With r2SCAN+D3(BJ), we obtain for CuAuHgSiSe4 (space group I-4) (remark: doubtful: the cell and its end members may not have kept one structure) an energy of mixing from Cu2HgSiSe4 and Au2HgSiSe4 in the I-42m structure of -1.903 meV/atom.